Calculations on Mo substituting for Nb (site 2 of 4) in VNb4O12 (P1) (1 in 8) with HSE06 yield a substitution energy of 3.1 eV.
With HISS, we obtain for a (101)-oriented surface of Sc3Pt2In (P4/mmm) (12.6 Å film) a computed band gap of 0.0 eV.
With PBEsol, we obtain for ZrNbSb (I4/mmm) a density of states within about 0.4 eV of the Fermi level of 0.552 states/eV per atom.
With MS-PBEl, we obtain for Al5N3As2 (C2) a volume of 15 Å³/atom.
With r²SCAN+rVV10, we obtain for Cs2CaCd2S4 (C2/m) a computed widest gap near the Fermi level of 2.440 eV and a computed gap between filled and empty levels of 2.440 eV.
Calculations on lead replacing scandium in spinel Sc2ZnO4 (1 in 8) with r²SCAN+rVV10 (remark: doubtful) yield a net spin moment of the cell of 0.250 μB and a largest spin moment on one atom of 0.051 μB.
Calculations on a (110)-oriented surface of Sr2Pd3 (Cmce) (9.7 Å film) with PBEsol yield a work function of 3.2 eV.
With r²SCAN, we obtain for gallium replacing germanium in Li2BaGeO4 (I-42m) (25% Ga) a computed widest gap near the Fermi level of 4.349 eV and a computed gap between filled and empty levels of 0.000 eV.